First-principles data

According to PBEsol, HfIrAg2 (space group P4/mmm) has a theoretical VBM–CBM gap of 0.00 eV.
At the PBEsol+DMFT level, Fe<sub>2</sub>CoMn<sub>2</sub>Ni (space group P4mm, no. 99) shows a largest lasting magnetic moment of any d shell in the paramagnetic regime of 3.270 μ_B and an instantaneous d-shell moment (maximum over sites) of 3.511 μ_B.